Calculated properties

At the r²SCAN level, an O atom (bonded to 2 Ga and 1 Zn; 3.48 Å from the defect) at an O vacancy (charge +2; the missing O was bonded to 2 In, 1 Ga and 1 Zn; nearest metals Zn at 2.5 Å, In at 2.5 Å, Ga at 2.7 Å, In at 2.8 Å and Zn at 3.1 Å) in InGaZnO$_4$ (amorphous) (remark: such values missed their lab check; a learned potential made the glass) shows a quadrupole coupling C_Q of ¹⁷O of 5.49 MHz and a field-gradient asymmetry η of 0.56.